Computed values

Within hybrid DFT (HSE06), a near-interface V_Ga at HfO2/GaAs(110) (distance 3.3 Å into GaAs from interface 2, (110) lower face of GaAs meeting HfO2, site coordinated by 4 As) (remark: one site in one model; one charge is only metastable; the defect moves or rebonds away from this site; includes a wider rearrangement of the stack; not converged with the cell's size; this method missed its lab check) is found to have a Fermi level position above the GaAs VBM where the stable charge state changes between +2 and +1 of -0.19 eV, a trap depth below the GaAs conduction band edge, +2/+1 transition of 1.44 eV, a +2/+1 trap level above the valence band edge of amorphous HfO2 of 2.95 eV and an E_CBM(a-HfO2) − ε(+2/+1) of 2.61 eV.
an As vacancy near the interface of Al2O3 on As-terminated GaAs(001) (3.6 Å into the GaAs from interface 1, the upper As-terminated (001) face of GaAs against Al2O3, at a site bonded to 4 Ga) was studied in DFT (r2SCAN) (remark: one site in one model; one charge is only metastable; the same calculation in HSE06 missed its lab check), where its Fermi level position above the GaAs VBM where the stable charge state changes between +3 and +2 equals -0.01 eV.